Simulation summary

At the PBEsol ΔSCF on r2SCAN+rVV10 geometries level, a Cl atom (bonded to Ge of the surface; one of 2 alike) of reacted Cl2 (split into 2 × Cl (on Ge)) on (2×1)-reconstructed Ge(100) surface with each dimer atom capped by one H (coverage 0.78 per nm²) (remark: not checked against measurements; other products may be lower) shows a core-level Cl 2p3/2 binding-energy shift (relative to Cl bonded to Cl in gaseous Cl2) of -4.73 eV.

According to harmonic transition-state theory on RPBE//rev-vdW-DF2, the reaction Ru(chd)(CO)3* + O* → Ru(CO)3* + cyclo[CH(O)CH2CH2CHCHCH]* on Ru(10-15) precovered with 5.9 O per nm² (1.69 nm² cell, chd: 1,3-cyclohexadiene) (remark: a ligand is bound by another atom than usual; the layer rearranges into a higher form than its reference, and a lower one may exist; an adsorbed state may be short-lived; the barrier may be far too high, as the path may not begin at the reactant's lowest pose; the search may have missed a lower arrangement of the layer; only an estimate, as no saddle converged; may be too fast, as any rise to the separated fragments isn't counted) has a log10 of the forward rate constant in s⁻¹ (200 °C, per site at unit coverages) of -5.6, a log10 of the forward rate constant in s⁻¹ (300 °C, per site at unit coverages) of -2.1 and a log10 of the forward rate constant in s⁻¹ (400 °C, per site at unit coverages) of 0.3.

According to r2SCAN, rutile GeO₂ (P42/mnm) with Ce at 6.25% of the Ge positions and a dopant density of 2.2 × 10²¹ /cm³ (periodic array of neutral dopants, at the undoped r2SCAN lattice, site symmetry mmm, no spin-orbit coupling) (remark: not checked against measurements; another form is close in energy, and other methods may prefer it) has a shift of the valence band edge on doping (aligned at the host's cores) of 0.016 eV, a spectral weight kept by the valence band edge of 95 %, a share of the valence band edge on Ce of 0.1 %, a shift of the conduction band edge on doping (aligned at the host's cores) of 0.377 eV, a spectral weight kept by the conduction band edge of 83 % and a share of the conduction band edge on Ce of 0.4 %.

According to HSE06 on r2SCAN geometries, an H atom (neighbours Zn at 1.53 Å (which has 2 O); nearest O at 2.53 and 2.85 Å) at an O vacancy holding one H (charge 0; as H on metal; the missing O was bonded to 1 Ga and 2 Zn; nearest metals Zn at 1.8 Å, Ga at 1.9 Å, Zn at 2.0 Å, Zn at 2.7 Å and Zn at 3.3 Å) in InGaZnO₄ in the amorphous phase (remark: a learned potential made the glass; it may ionize in a larger cell; this form is never the stable one in HSE06) has a net s spin on the atom (in its PAW sphere) of 0.036 electrons.

At the harmonic transition-state theory on RPBE//rev-vdW-DF2 level, the decomposition of surface-bound N₂H₄ to surface-bound NH₂NH and H on Rh(211) with 5.6 coadsorbed Cl atoms per nm² (1.07 nm² cell) (remark: the layer rearranges into a higher form than its reference, and a lower one may exist; any barrier to entering the layer is left out) shows a log10 of the reaction probability per collision from the gas (300 °C, if the layer doesn't block it) of -7.0.

At the r2SCAN level, CuZn (Pm3̄m, no. 221) (in shear on (112) along [-1-11], other stresses relaxed) shows a strain normal to the plane (at 6.6% shear strain) of 2.0 %, a strain normal to the plane (at 7% shear strain) of 2.2 % and a strain normal to the plane (at 10.5% shear strain) of 3.3 %.

At the PBEsol on r2SCAN geometries level, a neutral Ni vacancy in Ni2Al3 (P-3m1) (rich limits set by the pure elements or spontaneous vacancies, ignoring other compounds) (remark: not checked against measurements) shows a formation energy (Ni-rich) of 2.05 eV and a formation energy (Al-rich) of 0.50 eV.

According to RPBE-D3(0) on r2SCAN+rVV10 geometries, single N atom on free-standing graphene, divacancy with 4 rim C → O substitutions (at the transition state for passing through) (remark: bonds of the sheet break open; the spin state depends on the k-mesh) has a net spin moment of 0.00 μB.

At the r2SCAN level, a Zn atom (bonded to 4 O; 3.92 Å from the defect) at interstitial H (charge -1; as H on metal; nearest metals In at 1.8 Å, Ga at 1.9 Å, Ga at 2.7 Å, Ga at 3.2 Å and In at 3.2 Å) in a-InGaZnO (In:Ga:Zn = 2:1:1) (remark: such values missed their lab check; a learned potential made the glass; the structure isn't a minimum in HSE06; usually not the lowest form at this charge; includes a lasting rearrangement of the glass) shows a quadrupole coupling C_Q of ⁶⁷Zn of -22.0 MHz and a field-gradient asymmetry η of 0.87.

According to RPBE//rev-vdW-DF2, the fragmentation of surface-bound Co(CO)₃ into Co(CO)₂ and CO adsorbates on Si-terminated CoSi₂(111) after preadsorption of 2.7 × 10¹⁴ Co atoms/cm² (1.12 nm² cell) (remark: this method puts whole depositions too far uphill; the program warned about an electronic state) has a reaction energy (each species adsorbed separately) of -0.29 eV.

According to HSE06, the (Ge_Al–S_N) defect complex in wurtzite AlN (in its lowest form at each charge) (remark: not checked against measurements) has a relaxation volume (charge -1, Fermi level at the valence band top) of 22.0 Å³, a relaxation volume (charge -1, Fermi level at the conduction band bottom) of 15.0 Å³, a slope of the formation energy with tensile biaxial strain in the (001) plane (charge -1, Fermi level at the valence band top) of -438 meV/%, a slope of the formation energy with tensile strain under uniaxial stress along [100] (charge -1, Fermi level at the valence band top, minimum over orientations) of -168 meV/% and a slope of the formation energy with tensile strain under uniaxial stress along [100] (charge -1, Fermi level at the valence band top, maximum over orientations) of -131 meV/%.

At the r2SCAN+rVV10 level, a Ru atom (in C7H9O3Ru; bonded to 3 C, and to 2 O of the surface) of the adsorbed product of the step O-Ru(EtCp)* + O3 → O-Ru(EtCpO3)* (earlier: Ru(EtCp)(dmpd) binds at O-H and loses dmpd as Hdmpd; dmpd = 2,4-dimethylpentadienyl) on SiO₂(101) (α-cristobalite, single SiOH: 4.9 nm⁻²) (coverage 0.61 per nm²) (remark: the product may have lower forms) shows a shortest bond length Ru-C of 2.07 Å, a longest bond length Ru-C of 2.14 Å, a shortest bond length Ru-O (to the surface) of 2.03 Å, a longest bond length Ru-O (to the surface) of 2.42 Å and a height above the adsorbate-free surface's top heavy atom of 1.0 Å.

According to PBEsol ΔSCF on r2SCAN+rVV10 geometries, a C atom (bonded to H, 2 C and Zr; one of 5 alike) of intact adsorbed ZrCp(NMe2)3 on amorphous Al2O3 with 7.2 OH per nm² (coverage 0.45 per nm²) (remark: not checked against measurements; one small patch, and a learned potential made the glass; the surface is metastable, as it has a lower form; at best metastable, as a reacted form is lower; a bond of the surface opens) has a core-level C 1s binding-energy shift (relative to C bonded to H, 2 C and Zr in gaseous ZrCp(NMe2)3) of 0.40 eV.

According to HISS, N_O + H near the interface of amorphous HfO₂ on amorphous InGaZn₄O₇ (6.7 Å into the amorphous InGaZn4O7 from interface 1) (remark: one site in one model; shallow levels aren't counted; the passivant doesn't stay bonded at the defect; includes a wider rearrangement of the stack; a more oxidized form may be more stable; its depth differs with its charge) has a stable charge with the Fermi level at the VBM of amorphous InGaZn4O7 of 6 e.

At the r2SCAN+rVV10 level, Ge-alloyed BaZrO₃ perovskite with 1 Ge on the Zr sublattice per 8 formula units (stress-free, space group Pm-3m) (remark: not checked against measurements; its symmetry isn't settled) shows an effective coordination number of Zr of 5.9, a largest displacement of Zr from its ideal site of 0.00 Å, a mean bond length of Ge of 1.979 Å, a shortest bond of Ge of 1.979 Å, an effective coordination number of Ge of 6 and a largest displacement of Ge from its ideal site of 0.00 Å.

At the r2SCAN on HSE06 geometries level, the (Al_C–S_C) defect complex in diamond (C) (charge 0, spin 1/2, about Cs symmetry, nucleus: C with 4 C at 1.51 to 1.55 Å, 3.92 Å from the atom with the most spin, mean of 2 alike) (remark: in a test radical the isotropic part was over 25% off the all-electron value) shows an isotropic ¹³C hyperfine coupling a of 32.1 MHz and an axial ¹³C hyperfine coupling b (A∥ = a + 2b) of 1.91 MHz.

According to HSE06 (relaxed in HSE06), Cl_O in amorphous Ga-Zn oxide (Ga:Zn = 1:2) (mean over sites) (remark: a learned potential made the glass; not checked against measurements) has a Fermi level, counted upwards from the conduction band minimum, at which the ion takes two electrons and parts into a neutral O vacancy and a distant ion (charge +1) of 0.00 eV.

According to r2SCAN+rVV10 + harmonic transition-state theory on rescaled r2SCAN geometries and vibrations, Nᵢ migration in HfB₂ (P6/mmm, no. 191) (in the slowest direction, along [001]) (remark: not checked against measurements; a lower path may have been missed) has a log10 of the diffusivity in m²/s (100 °C) of -25.8, a log10 of the diffusivity in m²/s (400 °C) of -17.2, a log10 of the diffusivity in m²/s (800 °C) of -13.2, an activation energy of diffusion (Arrhenius slope at 400 °C) of 1.44 eV and a log10 of the diffusion prefactor D0 in m²/s (400 °C) of -6.5.

At the r2SCAN level, the (Sr_Hf–V_O) defect complex in monoclinic HfO₂ (on the O site with 3 Hf neighbours at a mean 2.08 Å, net spin 1 μB at charge +1 and 0 μB at charge 0) (remark: one charge is never the lowest (negative U); one charge would lose its carrier to a band; from an extrapolated curve; such barriers missed their lab check, and real ones can be far lower) shows a classical capture barrier from the configuration-coordinate curves (electron capture at charge +1) of 1.81 eV.

At the r2SCAN ΔSCF on r2SCAN+rVV10 geometries level, a C atom (bonded to 3 H and In; one of 3 alike) of intact adsorbed InMe3 on TiO₂(101) (anatase, clean surface) (coverage 0.86 per nm²) (remark: not checked against measurements) shows a core-level C 1s binding-energy shift (relative to C bonded to 3 H and In in gaseous InMe3) of -1.03 eV, an initial-state part of the C 1s shift (relative to C bonded to 3 H and In in gaseous InMe3) of 0.31 eV and a final-state (screening) part of the C 1s shift (relative to C bonded to 3 H and In in gaseous InMe3) of -1.34 eV.

According to G0W0 from r2SCAN + r2SCAN relaxation energies, the point defect Si_N in hexagonal GaN (remark: an unsure finite-size correction; the host's gap may be too narrow; not converged with the cell's size; not checked against measurements) has a transition level above valence band (+5/+3) of 0.64 eV.

At the r2SCAN level, Ag at the Cu/α-Al₂O₃ coincidence phase boundary, (111) plane of Cu against the O-terminated (0001) plane of α-Al₂O₃ (one solute atom per 0.72 nm², matched at 13:4 surface cells, rotated by 13.9°, Al2O3 strained by -4.2% and -4.2%) (remark: not checked against measurements; an idealized interface, with no sites tried inside the Al2O3; the host has moments that may be an artifact) shows a segregation energy from a substitutional site in bulk Cu (negative if bound) (most stable site) of -0.14 eV.

According to r2SCAN+rVV10, the etch step (*N)2(*NH)SiCl + HF(g) + H2O(g) → (*N)(*NH)SiClF + *NH + H2O(g) (HF breaking the Si-N back bond (to *N), with H2O as the proton's relay) on β-Si3N4(0001) with 6.0 Cl and 6.0 NH per nm² (1.50 nm² cell) has a change in the cell's outward dipole (after the step, with any gaseous product gone, from the surface before the step) of -0.06 e Å.

At the r2SCAN ΔSCF on r2SCAN+rVV10 geometries level, a Cl atom (bonded to Mo, and to Si of the surface) of intact adsorbed MoOCl4 on Si(100)-(2×1), with one H on each dimer atom (coverage 0.85 per nm²) (remark: not checked against measurements; partly dissociated, with a bond stretched by over 18%; at best metastable, as a reacted form is lower; a bond of the surface opens) shows a core-level Cl 2p3/2 binding-energy shift (relative to Cl bonded to Mo in gaseous MoOCl4) of -1.55 eV, an initial-state part of the Cl 2p3/2 shift (relative to Cl bonded to Mo in gaseous MoOCl4) of -0.25 eV and a final-state (screening) part of the Cl 2p3/2 shift (relative to Cl bonded to Mo in gaseous MoOCl4) of -1.30 eV.